Calculated properties

Formula; Case; Theory; Remark; Result
hydrogen-covered 2×1 silicon (001) surface; "band of the Ge-H stretch of GeH2 bonded to two Si (the lower in wavenumber of 2 such; one mode per cell) at the reacting site before the step H* + H* → H2(g) (with both atoms from the first of two neighbouring top atoms that aren't dimerised (SiH-H and GeH-H); each site atom also has an outer H), cell area 2.4 nm²"; r2SCAN+rVV10; "not checked against measurements; this method's intensities are noisy on Si and Ge, and weak ones by twofold or more"; infrared intensity (per cell, field normal to the surface) 8.1 km/mol
α-cristobalite SiO₂(101) with a single-silanol density of 4.9 nm⁻²; "band of the wag of SiH2 bonded to I and O (mixed with the bend of OH bonded to Si; one mode per cell) at the reacting site before the step O-SiH2I* + H2O → O-SiH2(OH)* + HI (earlier: SiH2I2 binds at O-H and loses I as HI), cell area 1.6 nm²"; DFT-PBEsol; "not checked against measurements; rough, from few k-points"; infrared intensity (per cell, summed over both in-plane directions) 510 km/mol